First-principles data

## CaSnTeO6 (No. 149), uniaxial [1-100] strain of +1%
r²SCAN results
hole effective mass mh* harmonically averaged over directions: 3.518 m0
E_strained − E_unstrained: 0.701 meV/atom
axial stress under uniaxial loading (tensile positive): 1.835 GPa

## Ba3Mg2Cu2Sb4 (No. 164)
LDA results
remark: doubtful: the gap is so narrow that the bands may be inverted
hole effective mass mh* harmonically averaged over directions: 0.137 m0

## C4H24F12N12Zr2 (No. 2)
PBEsol results
remark: doubtful
hole effective mass mh* harmonically averaged over directions: 6.261 m0

## Fe2P2O7 (No. 14)
SCAN results
remark: doubtful
hole effective mass mh* harmonically averaged over directions: 9.055 m0

## C8H26Al2N4 (P-1), +1% biaxial strain in the (001) plane
rVV10 results
remark: doubtful
hole effective mass mh* harmonically averaged over directions: 3.172 m0

## Sc4In3N7 (No. 139)
mBEEF results
hole effective mass mh* harmonically averaged over directions: 0.505 m0
median of the optical transition energies: 5.527 eV

## Cd3Mg3S2Se4 (No. 156)
N12 results
hole effective mass mh* harmonically averaged over directions: 0.490 m0

## Rb2Ag2HfS4 (C222)
revTPSS results
hole effective mass mh* harmonically averaged over directions: 0.859 m0

## C7H4NiO2S7 (No. 15), 2 GPa
r²SCAN results
hole effective mass mh* harmonically averaged over directions: 4.097 m0

## C7H3F2N (No. 11), 4 GPa
r²SCAN+D3(BJ) results
remark: doubtful
hole effective mass mh* harmonically averaged over directions: 2.205 m0

## BaSr5O6 (No. 12)
HSE06 results
remark: doubtful
hole effective mass mh* harmonically averaged over directions: 1.108 m0

## Na3ScCl6 (No. 146), fixed Na3LuCl6 cell
HSE06 results
remark: doubtful
hole effective mass mh* harmonically averaged over directions: 5.408 m0

## C7H7IN2O (No. 2)
r²SCAN+D3(BJ) results
remark: doubtful
hole effective mass mh* harmonically averaged over directions: 3.104 m0

## LiVSe2 (No. 160), (0001) in-plane biaxial strain of +0.75%
r²SCAN results
hole effective mass mh* harmonically averaged over directions: 1.225 m0
E_strained − E_unstrained: 1.056 meV/atom
average in-plane stress (tensile positive): 1.319 GPa

## AgHF2 (P63/mmc), +2.4% biaxial strain in the (0001) plane
MS1 results
hole effective mass mh* harmonically averaged over directions: 4.876 m0
E_strained − E_unstrained: 1.242 meV/atom
average in-plane stress (tensile positive): 0.706 GPa

## C6Cl4S4 (No. 14), uniaxial [001] strain of +1.2%
rVV10 results
hole effective mass mh* harmonically averaged over directions: 2.825 m0
E_strained − E_unstrained: 0.034 meV/atom
axial stress under uniaxial loading (tensile positive): 0.024 GPa

## C5H11NO2 (No. 14), 6 GPa
optB88-vdW results
remark: doubtful
hole effective mass mh* harmonically averaged over directions: 3.300 m0

## CuSiO3 (No. 51), (001) in-plane biaxial strain of -0.8%
mBEEF results
remark: not the ground state; doubtful
hole effective mass mh* harmonically averaged over directions: 2.127 m0

## InAl3BN5 (Cm)
PBEsol results
remark: doubtful
hole effective mass mh* harmonically averaged over directions: 1.019 m0

## CuScSe2 (No. 156)
PBEsol results
hole effective mass mh* harmonically averaged over directions: 0.281 m0
arithmetic mean of the Voigt and Reuss shear moduli: 31.12 GPa
aggregate Young's modulus Y (VRH): 82.65 GPa
C11: 130.8 GPa
C12: 58.04 GPa

## KAlSe2 (No. 140), (001) in-plane biaxial strain of +2.4%
revTPSS results
remark: doubtful
hole effective mass mh* harmonically averaged over directions: 1.282 m0

## kesterite Cu2ZnSiS4, fixed Cu2ZnGeS4 cell
TASK results
hole effective mass mh* harmonically averaged over directions: 1.925 m0

## C18H12N4 (No. 2), (001) in-plane biaxial strain of -1.5%
non-SCC DFTB+LJ (tight binding) results
remark: doubtful
hole effective mass mh* harmonically averaged over directions: 4.187 m0

## Cd2Mg6S5Te3 (No. 156), (0001) in-plane biaxial strain of +0.5%
r²SCAN+rVV10 results
hole effective mass mh* harmonically averaged over directions: 0.380 m0

## LiAg2BiCl6 (No. 146)
PBEsol results
remark: doubtful
hole effective mass mh* harmonically averaged over directions: 1.968 m0

## Mg2CdAs2O8 (P-1)
PBEsol results
remark: doubtful
hole effective mass mh* harmonically averaged over directions: 3.380 m0

## Ga4Al3P4As3 (No. 44)
TASK results
hole effective mass mh* harmonically averaged over directions: 0.327 m0

## C14H8O2 (No. 14), 0.5 GPa
r²SCAN+D3(BJ) results
remark: doubtful
hole effective mass mh* harmonically averaged over directions: 4.829 m0

## MgZn5Se2Te4 (No. 156), (0001) in-plane biaxial strain of +2.4%
PBEsol results
hole effective mass mh* harmonically averaged over directions: 0.272 m0
E_strained − E_unstrained: 8.797 meV/atom
average in-plane stress (tensile positive): 2.192 GPa

## MnTiBr6 (R-3)
TASK results
remark: doubtful
hole effective mass mh* harmonically averaged over directions: 0.998 m0

## C3I3N3 (R-3c), at 1.5 GPa
HSE06+D3 results
remark: doubtful
hole effective mass mh* harmonically averaged over directions: 2.669 m0

## CaN6 (No. 70), (100) in-plane biaxial strain of -1.2%
LDA results
remark: doubtful
hole effective mass mh* harmonically averaged over directions: 4.410 m0